An interstitial Ar atom in Ru (ruthenium) (space group P6_3/mmc) (ground-state configuration, Ar adjacent to 4 Ru) was studied in r²SCAN, where its Bader charge on Ar equals -0.27 e and its QTAIM atomic basin volume of Ar equals 10.7 Å³.
Ar trapped at a vacancy of Ti in Ti5Si3 (space group P63/mcm) (the lowest of the inequivalent Ti sites, Ar next to 5 Ti and 3 Si) was studied in r²SCAN, where its Bader charge on Ar equals -0.28 e and its QTAIM atomic basin volume of Ar equals 17.4 Å³.
Within r²SCAN+rVV10, one Ar atom in non-crystalline HfAl2O5 (static, min.-energy site, 1 cell, d(center–nearest atom) = 2.11 Å in pristine glass, min. contact d(Ar···O) = 2.59 Å) (remark: a learned potential made the glass; bonds of the glass change) is found to have a Bader charge on Ar of -0.04 e, a max. atomic displ. (host atoms) of 0.65 Å and a ΔE_strain of the amorphous host of 0.57 eV.
One Ar atom in non-crystalline TiSi2O6 (at one cell's bottleneck, in a ring of 3 Ti, 3 Si and 6 O atoms, centred 2.11 Å from the nearest atom of the undisturbed glass, closest contact Ar to O 2.64 Å, at the transition state) was studied in r²SCAN+rVV10 (remark: a learned potential made the glass), where its Bader charge on Ar equals -0.02 e, its max. atomic displ. (host atoms) equals 0.59 Å and its ΔE_strain of the amorphous host equals 0.64 eV.
Within r²SCAN, one Ar atom captured by the C monovacancy in TiC (titanium carbide) (space group Fm-3m) (Ar coordinated by 6 Ti and 12 C) is found to have a Bader charge on Ar of -0.25 e and a QTAIM atomic basin volume of Ar of 14.0 Å³.
Within r²SCAN+rVV10, one Ar atom in non-crystalline CaMgSi2O6 (at one cell's bottleneck, in a ring of 1 Ca, 2 Mg, 3 Si and 6 O atoms, centred 1.53 Å from the nearest atom of the undisturbed glass, closest contact Ar to O 2.50 Å, at the transition state) (remark: a learned potential made the glass; bonds of the glass change) is found to have a Bader charge on Ar of -0.03 e, a max. atomic displ. (host atoms) of 1.39 Å and a ΔE_strain of the amorphous host of 2.20 eV.